Simulation summary

At the r2SCAN+rVV10//rev-vdW-DF2 level, dissociation of adsorbed AlH(CH3)2I into adsorbed Al(CH3)2I and an adsorbed H atom on Al-terminated γ-TiAl(110) (remark: the same calculation in rev-vdW-DF2 missed its lab check; an adsorbate has partly split; the slab's lower magnetic state isn't used; a reactant or product has no intact minimum) shows an activation barrier from the adsorbed reactant of 0.00 eV.

At the rev-vdW-DF2 level, the reaction BH2* → BH* + H* on Mo(110) (remark: this method missed its lab check) shows an activation barrier from the adsorbed reactant of 0.41 eV.